First-principles data

With r2SCAN+D3(BJ)-ATM, we obtain for an In substitutional on vanadium in tetragonal scheelite BiVO4 (I4_1/a) (1 in 4) a computed gap between the highest occupied and lowest unoccupied levels of 0.892 eV.

Calculations on a Sn substitutional on In (site 1 of 3) in In5GaSb6 (Pmm2) (1 in 20) with DFT (r2SCAN) yield a computed gap between the highest occupied and lowest unoccupied levels of 0.000 eV.

With MS-B86bl, we obtain for Ag substituting for Ru (site 1 of 3) in Ru2Ge3 (P-4c2) (12.5% Ag) a computed gap between the highest occupied and lowest unoccupied levels of 0.000 eV.

With hybrid DFT (HSE06), we obtain for a neutral vacant Ba site in BaAuSbTe3 (P2_1/m) (24-atom cell) a computed gap between the highest occupied and lowest unoccupied levels of 0.000 eV.

With GFN1-xTB (tight binding), we obtain for a neutral vacant Si site (site 4 of 5) in Ge7Si5 (Pm) (24-atom cell) a computed gap between the highest occupied and lowest unoccupied levels of 0.000 eV.

Calculations on a neutral Cu interstitial in ordered Mg0.25Cd0.125Zn0.625O (R3m) (48-atom cell) with WC yield a computed gap between the highest occupied and lowest unoccupied levels of 0.000 eV.

With DD-PBE0, we obtain for a Se substitutional on Cl in K3YCl6 (R-3) (1 in 24) a computed gap between the highest occupied and lowest unoccupied levels of 4.096 eV, a total magnetic moment per cell of 1 μ_B and a largest atomic spin magnetic moment of 0.533 μ_B.

With r2SCAN+rVV10, we obtain for a Ta substitutional on Hf in HfFeZn4 (F-43m) (1 in 4) (remark: doubtful: the moment doesn't fit the electron count, so bands are partly filled on this k-mesh) a computed gap between the highest occupied and lowest unoccupied levels of 0.000 eV.

Calculations on BaMo6Te6 (P-6) with DFT (r2SCAN) yield a computed gap between the highest occupied and lowest unoccupied levels of 0.000 eV.

Calculations on a neutral Ga-on-Sb antisite (site 4 of 7) in In3Ga2Al2Sb7 (Cm) (42-atom cell) with PBEsol+D3(BJ) yield a computed gap between the highest occupied and lowest unoccupied levels of 0.000 eV.

Calculations on a Se substitutional on S in Zr2PdS4 (I4_1/amd) (1 in 16) with r2SCANh yield a computed gap between the highest occupied and lowest unoccupied levels of 0.191 eV.

With HSE12s, we obtain for neutral La on the Y site in La5Y3Sb8 (R-3m) (32-atom cell) a computed gap between the highest occupied and lowest unoccupied levels of 0.000 eV.

With HSEsol, we obtain for neutral As on the Sb site (site 3 of 3) in ordered In0.25Ga0.75As0.25Sb0.75 (Pmm2) (32-atom cell) a computed gap between the highest occupied and lowest unoccupied levels of 0.177 eV.

With BEEF-vdW, we obtain for Bi substituting for Se in stannite Cu2HgSnSe4 (I-42m) (1 in 16) a computed gap between the highest occupied and lowest unoccupied levels of 0.000 eV.

Calculations on a neutral vacant Ca site in Ca3Ag3As2Sb (P31m) (27-atom cell) with hybrid DFT (HSE06) yield a computed gap between the highest occupied and lowest unoccupied levels of 0.000 eV.

Calculations on a Ge substitutional on As in ordered In0.75Al0.25As0.25Sb0.75 (Amm2) (1 in 4) with DFT (r2SCAN) yield a computed gap between the highest occupied and lowest unoccupied levels of 0.000 eV.